Within PBEsol ΔSCF on r2SCAN+rVV10 geometries, a C atom (in CO; bonded to O, and to O and C of the surface) of reacted CO (turned into C2H3O (with CH3 from the slab, on O)) on α-cristobalite SiO2(101) with 4.9 OCH3 per nm² (coverage 0.61 per nm²) (remark: not checked against measurements; other products may be lower; less sure, as electrons probably drifted into a level that the hole pulls down) is found to have an EB(C 1s) − EB(C 1s, C bonded to O in CO gas) of -2.78 eV.
Within r2SCAN+rVV10, an m-Hf0.5Zr0.5O2 (110) slab in vacuum (P21/c, 8 cation layers) (alternating planes of hafnium and zirconium, uptake of 3 HCl per 38 Å² cell on each face) (remark: not checked against measurements; sensitive to the arrangement of H) is found to have a mean bond length of OH with 3 nearest-neighbour cations at the face of higher vacuum energy of 2.27 Å, a mean QTAIM charge of OH bonded to 3 cations at the surface with the higher vacuum energy level of -0.68 e, an average bond length of H2O bonded to 1 cation on the surface with the higher vacuum level of 2.16 Å and an average Bader charge q(H2O) at sites with 1 nearest-neighbour cation on the face of higher vacuum level of -0.01 e.